Computed values

InGaZnO4 (R3m) with Ti on 4% of the Zn sites (4.9×10²⁰ cm⁻³), crystal with Ga and Zn in separate layers, periodic array of neutral dopants, at the undoped r2SCAN lattice, no spin-orbit coupling by TASK on r2SCAN geometries (remark: the same calculation in HSE06 missed its lab check) -> Burstein–Moss shift of the undoped host at the same electron concentration in the rigid-band approximation 1.058 eV, optical effective mass m*_opt from rigidly filling the undoped host's conduction band with as many electrons 0.424 mₑ, unscreened ħω_p (undoped host, rigid bands, same electron concentration) 1.79 eV
cubic ZnS (F-43m) with Al on 3.12% of the Zn sites (8.0×10²⁰ cm⁻³), periodic array of neutral dopants, at the undoped r2SCAN lattice, no spin-orbit coupling by LAK on r2SCAN geometries (remark: the same calculation in HSE06 missed its lab check; the sampled k-points may miss some valleys) -> blue shift of the absorption edge of the undoped host at the same electron concentration in jellium 1.039 eV, Drude effective mass of the pure host with as many conduction electrons on a homogeneous positive background 0.462 mₑ, Drude plasma frequency of the pristine host with the same electron concentration and a uniform compensating background 1.54 eV
wurtzite CdS (P63mc) with Ga on 2.78% of the Cd sites (5.5×10²⁰ cm⁻³), periodic array of neutral dopants, at the undoped r2SCAN+rVV10 lattice, no spin-orbit coupling by LAK on r2SCAN geometries (remark: the same calculation in HSE06 missed its lab check) -> Burstein–Moss shift of the undoped host at the same electron concentration in the rigid-band approximation 1.026 eV, optical effective mass m*_opt from rigidly filling the undoped host's conduction band with as many electrons 0.382 mₑ, unscreened ħω_p (undoped host, rigid bands, same electron concentration) 1.41 eV
In2O3 in the Ia-3 structure with 3.12% substitution of In by Ce (9.5×10²⁰ cm⁻³), periodic array of neutral dopants, site beside 6 O, at the undoped r2SCAN lattice, site symmetry 2, no spin-orbit coupling by r2SCAN meta-GGA (remark: the same calculation in HSE06 missed its lab check; another form is close in energy, and other methods may prefer it; dopant states pin the Fermi level, so the carrier count is an estimate) -> Burstein–Moss shift of the undoped host at the same electron concentration in the rigid-band approximation 0.806 eV, optical effective mass m*_opt from rigidly filling the undoped host's conduction band with as many electrons 0.322 mₑ, unscreened ħω_p (undoped host, rigid bands, same electron concentration) 1.36 eV